DFT results

[r2SCAN+rVV10 with HSE06 band edges] cristobalite-like GeSe2 in I-42d, substitutional nitrogen impurity at the selenium site (remark: a further charge may be stable; this method missed its lab check): highest thermodynamically stable charge state = 0.00 e, lowest stable charge state = -1 e
[harmonic transition-state theory on optB88-vdW//rev-vdW-DF2] the reaction Ni(acac)2* → Ni(CH3C(O)CC(CH3)O)(acac)* + H* on Al/Ni-terminated NiAl(110) precovered with 12.2 Al per nm², 1.64 nm² cell, acac: acetylacetonate (remark: the same calculation in rev-vdW-DF2 missed its lab check on clean surfaces' barriers; may be too fast, as any rise to the separated fragments isn't counted): common logarithm of the reaction probability per molecule striking the surface from the gas at 300 °C = 0.0
[DFT (PBEsol)] wurtzite AlN co-doped with Zn (8.33% of cation sites) and Ti (8.33% of cation sites), (0001) layer biaxially strained by 0%, one Al40Zn4Ti4N48 quasirandom cell, no configurational averaging (remark: the same calculation in r2SCAN+rVV10 missed its lab check): in-plane optical dielectric constant (perpendicular to c) = 5.12, ion-clamped dielectric constant parallel to c = 5.60
[DFT (PBEsol)] one adsorbed Mo atom on an Ir(111) substrate (remark: the same calculation in r2SCAN+rVV10 missed its lab check on barriers): lowest hopping diffusion barrier = 0.589 eV
[LAK on r2SCAN geometries] InGaZnO4 quenched into the amorphous state at 270 K ps⁻¹, In atom (bonded to 6 O at 2.11 to 2.35 Å), sample 7, generated by quenching, no defect introduced (remark: such values missed their lab check, which had only other elements; a learned potential made the glass): nuclear quadrupole interaction constant C_Q(¹¹⁵In) = -179 MHz
[RPBE//rev-vdW-DF2] adlayer of dmpd on Ru(10-11), 1.59 nm² cell, dmpd: 2,4-dimethylpentadienyl (remark: not checked against measurements): mean reaction energy per adsorbate for forming the adlayer from CH4(g) and H2(g), at 0.6 nm⁻² = 6.58 eV, mean reaction energy per adsorbate for forming the adlayer from CH4(g) and H2(g), at 1.3 nm⁻² = 6.68 eV, mean reaction energy per adsorbate for forming the adlayer from CH4(g) and H2(g), at 1.9 nm⁻² = 6.97 eV, mean reaction energy per adsorbate for forming the adlayer from CH4(g) and H2(g), at 2.5 nm⁻² = 7.37 eV
[HSE06+rVV10 on r2SCAN+rVV10 geometries] one manganese atom on an unsupported, defect-free monolayer of GaSe (remark: not checked against measurements): trans-sheet penetration energy barrier measured from the deepest adsorption or binding site = 1.06 eV
[r2SCAN + spin-orbit coupling + Boltzmann transport with a constant relaxation time] HfNi2Si2 in I4/mmm, structure optimized with r2SCAN (remark: the same calculation in r2SCAN missed its lab check on Hall coefficients for a constant mean free path): ordinary Hall coefficient for B ∥ a and ω_cτ ≪ 1 at 295 K (R_H < 0 for electrons) = 1.23 ×10⁻¹⁰ m³/C, ordinary part of the weak-field Hall coefficient at 295 K for H//c (R_H < 0 if electron-like) = 0.369 ×10⁻¹⁰ m³/C, 295 K ordinary Hall coeff. (low field, avg. over directions, − for electrons, + for holes) = 0.944 ×10⁻¹⁰ m³/C
[RPBE//rev-vdW-DF2] the reaction H2* + F* → HF* + H* on Mo/Si-terminated tetragonal MoSi2(110) (remark: not checked against measurements): ΔE_rxn (species adsorbed separately) = 1.01 eV
[hybrid DFT (HSE06)] 4H-SiC, substitutional tin impurity at the silicon site, 2b site, CN = 4 (C), d_avg = 1.89 Å: only stable charge state q = 0.00 e
[r2SCAN+rVV10] aminated m-HfO2(001) slab carrying bridge-bonded NH2 (3.8 nm⁻²) and bridge-bonded OH (3.8 nm⁻²), reaction NH2* + BuSH → SBu* + NH3 (BuSH = butanethiol), lateral cell area: 1.06 nm² (remark: the slab has a lower form): Hf–S bond length of the newly formed bond in the product = 2.60 Å
[harmonic transition-state theory on rev-vdW-DF2] surface reaction AlF(ads) + H(ads) → Al(ads) + HF(ads) on Mo(321) (remark: this method missed its lab check on barriers): log10(k_f/s⁻¹) at 200 °C, per site at unit coverages = -10.9, log10(k_f/s⁻¹) at 300 °C, per site at unit coverages = -6.7, log10(k_f/s⁻¹) at 400 °C, per site at unit coverages = -3.7, log10 of the backward rate constant in site⁻¹ s⁻¹ at 300 °C and unit coverages = 10.5
[r2SCAN+rVV10] parallel bilayer of H-MoTe2 with its upper layer shifted 1/6 of the cell's long diagonal from AbA AbA stacking, at +2% biaxial strain, sites lettered from the bottom, anions in capitals, AbA BcB is at 1/3 (remark: not checked against measurements): total energy relative to the AbA BcB configuration = 58.53 meV per unit cell, vertical distance between the nearest atomic planes of adjacent layers = 3.966 Å, electrostatic potential offset between vacuum plateaus (top minus bottom) = -9.8 mV
[r2SCAN ΔSCF] amorphous In-Ga-Zn oxide (In:Ga:Zn = 5:1:6), O atom (neighbours Ga at 1.91 Å (which has 4 O), Zn at 2.01 Å (4 O), In at 2.26 Å (5 O), In at 2.28 Å (5 O); 2.14 Å from the defect) at an O vacancy (charge +2; the missing O was bonded to 1 In, 1 Ga and 2 Zn; nearest metals Zn at 2.0 Å, Ga at 2.1 Å, In at 2.3 Å, Zn at 2.8 Å and Zn at 3.0 Å) (remark: not checked against measurements; a learned potential made the glass; without the cell's charged background, about 0.2 eV higher per unit of positive charge): O 1s binding energy relative to the average for oxygen in the defect-free film = 1.28 eV
[HSE06 on r2SCAN geometries] amorphous multicomponent oxide with In, Ga and Zn cations in a mole ratio of 10:1:1, O atom (bonded to 3 In; 2.93 Å from the defect) at interstitial H (charge -1; as a hydroxyl; nearest metals In at 2.6 Å, Zn at 2.6 Å, In at 2.7 Å, In at 2.8 Å and Zn at 2.9 Å) (remark: such values missed their lab check; a learned potential made the glass; it may ionize in a larger cell; metals trap two of the electrons, and in HSE06 such forms are almost never as stable as charge +1; the sign means little, as η is near 1): oxygen-17 quadrupolar coupling C_Q = 3.42 MHz
[RPBE//rev-vdW-DF2] the reaction Al(N(CH3)2)2(iPr-amd)* → Al(N(CH3)2)2* + iPr-amd* on Al/Co-terminated CoAl(110), iPr-amd: N,N'-diisopropylacetamidinate (remark: the reactant is unbound in this method, so this means little): E_a from the adsorbed reactant = 0.84 eV